When F₆MnTi (space group Fm3̄m, No. 225) is calculated with HSE06, the ε∞ is 2.23, the index of refraction (n) is 1.49, the optical birefringence is 0.000, the sub-gap reflectivity R is 0.039 and the αe is 8.74 Å³ per formula unit.
When CsTbSiS4 (space group P212121) is calculated with r²SCAN and r²SCAN+rVV10, the ε∞ is 4.33, the ε_ion is 4.56, the index of refraction (n) is 2.08, the optical birefringence is 0.209, the sub-gap reflectivity R is 0.123 and the αe is 23.2 Å³ per formula unit.